formula & symmetry & method & remark & result \\
\hline
C₄H₁₁NO₃S & P2₁/c & r²SCAN+rVV10 & - & theoretical energy band gap 6.2 eV \\
Li₂BeBr₄ & I4̄2m & r²SCAN+rVV10 & - & in-plane (ab) electron effective mass 0.39 m0; electron mass parallel to the c-axis 0.41 m0 \\
Mg2Rh2In3 & C2/m & r2SCAN meta-GGA & metallic, and in good metals electrons carry most of the heat & Pugh ratio (K/G) 2.78; speed of sound (longitudinal) 4.10 km s⁻¹; transverse acoustic velocity 2.02 km s⁻¹; average elastic wave velocity v_m 2.27 km s⁻¹; Debye temperature (Θ_D) 251 K; κ_ph,min 0.62 W m-1 K-1 \\
Au₂SbTe₂ & P3̄m1 & r²SCAN+rVV10 & - & density of states at the Fermi level 0.55 per eV per atom \\
Ga₂Te₂S & Imm2 & r²SCAN+rVV10 & - & bulk elastic modulus 31 GPa \\
Rh₂CdGa & P4/mmm & r2SCAN meta-GGA & - & Rh–Ga nearest-neighbor distance 2.58 angstrom; Rh–Cd nearest-neighbor distance 2.80 angstrom \\
CaMg₉Rh₂ & I4₁/amd & r2SCAN meta-GGA & - & V_zz at the Ca nucleus -0.41 ×10²¹ V/m²; η_Q(Ca) 0.00; absolute value of the nuclear quadrupole coupling constant of calcium 0.403 MHz; maximum calcium nuclear quadrupole resonance (NQR) frequency 0.086 MHz; V_zz at the Rh nucleus -2.58 ×10²¹ V/m²; η_Q(Rh) 0.11 \\
CaNi2As2 & I4/mmm & r2SCAN meta-GGA & - & Ni–As nearest-neighbor distance 2.34 angstrom; Ca–As nearest-neighbor distance 3.15 angstrom \\
HgCd2Se2S & Cmc21 & r²SCAN+rVV10 & - & G 13.9 GPa; Young's modulus 38.4 GPa; Poisson's ratio (μ) 0.39; density 6.21 g cm⁻³; bulk modulus 56.2 GPa; universal anisotropy index (5G_V/G_R + K_V/K_R − 6) 0.24 \\
YScO₂S & P2₁/m & r2SCAN meta-GGA & - & Sc–O nearest-neighbor distance 2.03 angstrom; Y–O nearest-neighbor distance 2.24 angstrom; Sc–S nearest-neighbor distance 2.57 angstrom \\
Ba₂HgSb₂ & Cmc2₁ & r²SCAN+rVV10 & - & theoretical smallest valence-to-conduction band separation at the same k-point 0.29 eV; theoretical E_gap with SO coupling 0.18 eV \\
Hg₂PuF₄ & C2/m & r²SCAN+U & - & avg. Bader vol. (Hg) 33.0 Å3; avg. Bader vol. (Pu) 18.3 Å3; avg. Bader vol. (F) 18.1 Å3 \\
Pt₄GeSi & P4/mmm & r2SCAN meta-GGA & - & unscreened Drude plasma frequency ħω_p 7.19 eV; smallest principal value of unscreened ħω_p 5.96 eV; lowest-energy plasmon 20.52 eV; plasmonic quality factor −ε_1/ε_2 at 633 nm 0.37; solar absorptance α_s (opaque) 34 %; T_lum (film thickness 10 nm) 28 % \\
Li₃NpTi₂Se₆ & C2/m & r2SCAN meta-GGA & - & n(Np 6d) per atom summed over filled states 2.2; n(Np 5f) per atom summed over filled states 4.2; band center ε_5f − E_F of occupied Np states -0.77 eV; n(Ti 3d) per atom summed over filled states 2.6; band center ε_3d − E_F of occupied Ti states -2.24 eV; n(Se 4p) per atom summed over filled states 4.8 \\
Ag4ZnAl & Cmmm & r2SCAN meta-GGA & - & avg. Im ε_inter for λ from 800 to 2500 nm 22 \\
Cs6Br2ClF3 & C2/m & HSE06 hybrid DFT & - & theoretical smallest valence-to-conduction band separation at the same k-point 5.74 eV; theoretical E_gap with SO coupling 5.61 eV; theoretical SOC-corrected minimum direct gap 5.61 eV \\
UMnAl₂ & Cmcm & r2SCAN meta-GGA & - & avg. Im ε_inter for λ from 800 to 2500 nm 26 \\
La₅NiGa₂ & Pbam & r2SCAN meta-GGA & - & density of states at the Fermi level 0.94 per eV per atom \\
BaY₂Si₂S₈ & Cc & r2SCAN meta-GGA & - & E(VB) − E(VB−1) 0.00 eV \\
RbKAgP & P21/m & r²SCAN+rVV10 & - & hole mass 6° off [101] 3.2 m0; b-axis hole effective mass 4.0 m0; hole mass 3° off [101̄] 9.8 m0 \\
SmGa₆ & P4/nbm & r2SCAN meta-GGA & - & absorptive part of the interband relative permittivity at 0.5 eV 25; absorptive part of the interband relative permittivity at 0.75 eV 32; absorptive part of the interband relative permittivity at 1 eV 42; absorptive part of the interband relative permittivity at 1.25 eV 49; absorptive part of the interband relative permittivity at 1.5 eV 43; absorptive part of the interband relative permittivity at 2 eV 35 \\
Y₃Al₂Si₄ & C2/m & r2SCAN meta-GGA & - & absorptive part of the interband relative permittivity at 3 eV 12; absorptive part of the interband relative permittivity at 5 eV 9.1 \\
Ba₂CaMg₁₆ & R3m & r2SCAN meta-GGA & - & density of states at the Fermi level 0.54 per eV per atom \\
CaCu₃Mn₂Ru₂O₁₂ & C2/m & r²SCAN+U & - & n(O 2p) per atom summed over filled states 5.0; band center ε_2p − E_F of occupied O states -4.32 eV \\
Ag₂HgSiSe₃S & Cm & GW (G0W0 from r²SCAN) & - & theoretical smallest valence-to-conduction band separation at the same k-point 1.34 eV; renormalisation factor Z at the valence-band maximum 0.75; quasiparticle renormalization factor Z at the CBM 0.78; theoretical E_gap with SO coupling 1.28 eV; theoretical SOC-corrected minimum direct gap 1.33 eV \\
VAuGa & P4/nmm & r2SCAN meta-GGA & - & atomic volume 15 Å^3/atom \\
SnBi₃ & Pmmn & r²SCAN+rVV10 & - & n(Sn 5s) per atom summed over filled states 1.6; band center ε_5s − E_F of occupied Sn states -6.65 eV; n(Sn 5p) per atom summed over filled states 2.4; band center ε_5p − E_F of occupied Sn states -2.61 eV; n(Bi 6s) per atom summed over filled states 1.8; band center ε_6s − E_F of occupied Bi states -10.74 eV \\
Tl2NiI6 & C2/m & HSE06 hybrid DFT & - & largest sphere-integrated Ni moment magnitude 1.17 Bohr magnetons; largest sphere-integrated I moment magnitude 0.16 Bohr magnetons \\
TiPt & Cmcm & r2SCAN meta-GGA & - & Ti 3d partial density of states at the Fermi level per eV per Ti atom 0.28; Pt 5d partial density of states at the Fermi level per eV per Pt atom 0.085 \\
BaIrBi₂ & Cmcm & r²SCAN+rVV10 & - & abs. cross section per particle volume (small sphere in water, 400–700 nm) 19 μm²/μm³; abs. cross section per particle volume (small sphere in water, 700–1350 nm) 8.0 μm²/μm³ \\
La₆Ga₂N & C2/m & r2SCAN meta-GGA & - & V_zz at the Ga nucleus 0.65 ×10²¹ V/m²; η_Q(Ga) 0.77; absolute value of the nuclear quadrupole coupling constant of gallium 2.67 MHz; maximum gallium nuclear quadrupole resonance (NQR) frequency 1.46 MHz; V_zz at the N nucleus 0.11 ×10²¹ V/m²; η_Q(N) 0.87 \\
SbS₈Cl₃ & P1̄ & r²SCAN+rVV10 shifted to the HSE06 gap & - & refractive index at 589 nm in a direction 42° from the b axis 2.06; principal refractive index at 589 nm (55° from a) 2.35; principal refractive index at 589 nm (36° from a) 2.40 \\